Calculated properties

DFT (PBE) run on Pb₂TeO₅ (space group C2/c, No. 15) finished: hole effective mass mh* harmonically averaged over directions = 1.391 m_0
GLLB-SC run on Al₂GaN₂P (space group P2₁, No. 4), +3% uniaxial strain along [100], other dimensions held (remark: doubtful) finished: hole effective mass mh* harmonically averaged over directions = 0.547 m_0